DFT results

Q: What does GGA-PBEsol give for orthorhombic Zn₂Cu₂La [Fmmm]?
A: The near-Fermi-level density of states (DOS, window half-width ≈ 0.4 eV) is 0.644 states/eV per atom.

Q: What does r²SCAN give for B2 rhodium aluminide [Pm3̄m]?
A: The near-Fermi-level density of states (DOS, window half-width ≈ 0.4 eV) is 0.309 states/eV per atom.

Task: estimate the DFT-LDA result for perovskite-type Sc₃BIn.
Answer: near-Fermi-level density of states (DOS, window half-width ≈ 0.4 eV) 1.081 states/eV per atom

Q: What does HSE give for hexagonal Pt₃Nb [P6₃/mmc]?
A: The near-Fermi-level density of states (DOS, window half-width ≈ 0.4 eV) is 0.416 states/eV per atom, the Voigt–Reuss–Hill shear modulus is 111.6 GPa, the isotropic Young's modulus in the Voigt–Reuss–Hill (VRH) scheme is 295.6 GPa, the single-crystal elastic constant C11 is 480.9 GPa, the single-crystal elastic constant C12 is 194.7 GPa and the single-crystal elastic constant C13 is 181.8 GPa.

Q: What does DFT-LDA give for Hf3Pd3Cu2AuIn3 [Imm2]?
A: The near-Fermi-level density of states (DOS, window half-width ≈ 0.4 eV) is 0.416 states/eV per atom.

Q: What does AM05 give for Sc3YAl8 [P3m1]?
A: The near-Fermi-level density of states (DOS, window half-width ≈ 0.4 eV) is 0.600 states/eV per atom.

Q: What does HSE give for monoclinic AuAgRh₄La₄ [C2/m]?
A: The near-Fermi-level density of states (DOS, window half-width ≈ 0.4 eV) is 0.454 states/eV per atom.

Q: What does PBEsol+SOC give for monoclinic Cu₄NiCo [P2/m]?
A: The near-Fermi-level density of states (DOS, window half-width ≈ 0.4 eV) is 0.769 states/eV per atom, the maximum spin magnetic moment on a single atom is 1.515 μ_B and the maximum absolute m_orb over all atomic sites is 0.108 μ_B.

Task: estimate the r²SCAN result for tetragonal Pb₃La₄SiO₄ [I4mm] (remark: doubtful).
Answer: near-Fermi-level density of states (DOS, window half-width ≈ 0.4 eV) 0.314 states/eV per atom

Task: estimate the OFR2 result for hexagonal MgHfB₄ [P6/mmm] (1/1 superlattice).
Answer: near-Fermi-level density of states (DOS, window half-width ≈ 0.4 eV) 0.134 states/eV per atom

Q: What does r²SCAN give for orthorhombic Pd₂Ti [Fmmm]?
A: The near-Fermi-level density of states (DOS, window half-width ≈ 0.4 eV) is 0.588 states/eV per atom and the largest normal-mode wavenumber at the simulation cell's Brillouin-zone center is 255.7 cm⁻¹.

Q: What does rev-vdW-DF2 give for trigonal TiWC₂ [P31m]?
A: The near-Fermi-level density of states (DOS, window half-width ≈ 0.4 eV) is 0.471 states/eV per atom.